crystal, case, method, average length of the stretching bonds [Å]
"SiO₂(101) (α-cristobalite, 4.9 single silanols/nm²)", "band of the O-H stretch of weakly hydrogen-bonded OH bonded to Si (the lower in wavenumber of 2 such; one mode per cell) at the reacting site before the step O-SiMe3* + HfCl4 → O-HfCl3* + SiMe3Cl (earlier: SiMe3(NMe2) binds at O-H and loses NMe2 as HNMe2), A_cell = 1.6 nm²", PBEsol, 0.984